DFT results

a slab model of the orthorhombic Pca21 HfO₂ (100) surface (free-standing, 6 cation layers) (polar axis c, 1×2 cell, bare, doped with 1 Al for Hf and 1 interstitial H per 51 Å² cell, dopants in the outermost cation layer) was studied in one-shot HSE06 on r2SCAN+rVV10 orbitals and geometries (remark: the same calculation in r2SCAN+rVV10 missed its lab check; the doped film is only metastable; the doped film is only metastable with the dopants in the middle), where its segregation energy E_seg relative to the slab centre (negative = favourable) equals -1.704 eV per Al.